We ran r2SCAN+rVV10 on the reaction [C2H3O2]* + AlMe2(OiPr) → Me* + [C2H3O2]AlMe(OiPr)* (AlMe2(OiPr) = isopropoxodimethylaluminium) at a full inhibitor layer of acetic acid (bound by AcOH → C2H3O2* + ½ H2; 7.4 per nm²), less one molecule per cell, on bare W(110) surface (1.48 nm² cell) and found that its Al–O distance of the forming or breaking bond in the activated complex is 2.10 Å, its Al–C distance of the forming or breaking bond in the activated complex is 2.31 Å, its C–W distance of the forming or breaking bond in the activated complex is 3.32 Å and its O–W distance of the forming or breaking bond in the activated complex is 2.89 Å.